ZnIn$_2$S$_2$Se$_2$ [P1], at 2 GPa
functional: HSE06
computed smallest direct gap: 2.235 eV

SrSe$_2$ [C2/c], in the unit cell of SrS$_2$
functional: r²SCAN
computed smallest direct gap: 0.638 eV

HGaO$_2$ [R-3m], in the unit cell of HAlO$_2$
functional: r²SCAN
computed smallest direct gap: 5.345 eV
measured: HGaO2 (α, Pnma): optical gap = 5.27 eV (direct allowed transition, sol-gel dip-coated film on quartz, UV-VIS absorption)

BaCaGe$_2$O$_6$ [Fm-3m]
functional: SCAN
computed smallest direct gap: 0.417 eV

Cs2SeI4 [I4/mmm], -3% biaxial strain in the (001) plane
functional: HSE06
computed smallest direct gap: 2.355 eV

Be1 Cd1 Mg1 Se4 Zn1 [I-4]
functional: evGW0@r2SCAN
computed smallest direct gap: 3.395 eV

TlCdInCl$_6$ [P312]
functional: PBEsol
computed smallest direct gap: 3.083 eV

PbTi$_2$SnO$_6$ [Amm2]
functional: LDA
computed smallest direct gap: 1.172 eV

alpha-Bi$_2$SeO$_5$, (001) biaxial strain, ε = +1.5%
functional: M06-HF
computed smallest direct gap: 10.32 eV

Al$_3$BN$_4$ [P-43m]
functional: RS-DDH
computed smallest direct gap: 5.150 eV

CaLaAgTe$_3$ [P2$_1$/m]
functional: HSE06
computed smallest direct gap: 1.496 eV

OsSi4P4 [P1], +3% uniaxial strain along [010], other dimensions held
functional: r2SCAN+rVV10+SOC
computed smallest direct gap: 2.034 eV

copper aluminum diselenide [P6$_3$/mmc]
functional: HSE06
computed smallest direct gap: 2.149 eV
measured: CuAlSe2 (chalcopyrite, I-42d): band gap = 2.7 eV (direct)

Al$_2$PAs [P2$_1$/m], in the unit cell of Ga$_2$PAs
functional: LDA
computed smallest direct gap: 0.372 eV

yttrium scandate [Imma]
functional: HSE06
computed smallest direct gap: 5.231 eV

K2YO6I [Fm-3m], +3% biaxial strain in the (001) plane, other dimensions held
functional: rVV10
computed smallest direct gap: 1.481 eV